Computed values

triclinic Al2Os3Si3 [P-1, #2] by r2SCAN shifted to the HSE06 gap → principal refractive index at 589 nm (axis inclined 39° to c) 4.45, n(589 nm) at 29° from the b axis 4.44, n (λ = 589 nm, E at 25° to a) 4.84
tetragonal WRb2SCl5 [I4mm, #107] by r2SCAN+U+rVV10 shifted to the HSE06 gap → real part of the refractive index at 589 nm with the electric field perpendicular to c 2.03, refractive index along the c axis at 589 nm 2.54
orthorhombic KCs4H3F2 [Immm, #71] by r2SCAN+rVV10 shifted to the HSE06 gap → refractive index along the a axis at 589 nm 1.68, RI at 589 nm (along b) 1.68, refractive index along the c axis at 589 nm 1.69
Li2MgGeCl6 [R3] by r2SCAN shifted to the HSE06 gap → real part of the refractive index at 589 nm with the electric field perpendicular to c 1.96, refractive index along the c axis at 589 nm 1.95
tetragonal TaPrNaKO5 [P4/nmm, #129] by r2SCAN shifted to the HSE06 gap → real part of the refractive index at 589 nm with the electric field perpendicular to c 1.86, refractive index along the c axis at 589 nm 1.85
rhombohedral calcium zirconate [R-3, #148] by r2SCAN shifted to the HSE06 gap → real part of the refractive index at 589 nm with the electric field perpendicular to c 1.97, refractive index along the c axis at 589 nm 1.89; vs experiment: CaZrO3 (orthorhombic perovskite, Pnma): refractive index = 2.05 (at 589 nm, least principal value), refractive index = 2.06 (at 589 nm, greatest principal value)
trigonal CrInCu2O4 [P-3m1, #164] by r2SCAN+U shifted to the HSE06 gap → real part of the refractive index at 589 nm with the electric field perpendicular to c 2.38, refractive index along the c axis at 589 nm 2.17
Zr(Se2O5)(SeO4) [Cc] by r2SCAN shifted to the HSE06 gap → principal refractive index at 589 nm (axis inclined 4° to c) 1.84, refractive index at 589 nm nearly parallel to a* 1.89, RI at 589 nm (along b) 1.89
monoclinic ZrTl2I4Br2 [C2/m, #12] by r2SCAN+rVV10 shifted to the HSE06 gap → n (λ = 589 nm, E at 20° to a) 2.46, RI at 589 nm (along b) 2.56, principal refractive index at 589 nm (axis inclined 18° to c) 2.61
monoclinic Mo2GdSbO9 [C2/c, #15] by r2SCAN shifted to the HSE06 gap → principal refractive index at 589 nm (axis inclined 60° to c) 2.09, RI at 589 nm (along b) 2.09, n (λ = 589 nm, E at 26° to a) 2.12
monoclinic PdHgF4 [P2_1/c, #14] by r2SCAN shifted to the HSE06 gap → n (λ = 589 nm, E at 6° to a) 1.87, principal refractive index at 589 nm (axis nearly normal to the ab plane) 1.93, RI at 589 nm (along b) 1.97
rhombohedral VNaK3Cl6 [R-3c, #167] by r2SCAN+U+rVV10 shifted to the HSE06 gap → real part of the refractive index at 589 nm with the electric field perpendicular to c 1.66, refractive index along the c axis at 589 nm 1.67
tetragonal C4H6CuN3 [I-42d, #122] by r2SCAN+rVV10 shifted to the HSE06 gap → real part of the refractive index at 589 nm with the electric field perpendicular to c 1.88, refractive index along the c axis at 589 nm 1.82
orthorhombic CaNi2O5 [Pmmn, #59] by r2SCAN+U shifted to the HSE06 gap → refractive index along the a axis at 589 nm 3.50, RI at 589 nm (along b) 2.70, refractive index along the c axis at 589 nm 2.10
orthorhombic Tl2PbCuN6O12 [Fmmm, #69] by r2SCAN shifted to the HSE06 gap → refractive index along the a axis at 589 nm 2.09, RI at 589 nm (along b) 2.11, refractive index along the c axis at 589 nm 1.92
trigonal HfCaBr6 [P-31m, #162] by r2SCAN+rVV10 shifted to the HSE06 gap → real part of the refractive index at 589 nm with the electric field perpendicular to c 1.92, refractive index along the c axis at 589 nm 1.99